TaWS4 in #164 by r²SCAN+D3(BJ) → formation energy per atom -1.1 eV per atom
YScInN3 in P2/m by MACE-MPA-0 (machine-learned potential) → formation energy per atom -1.1 eV per atom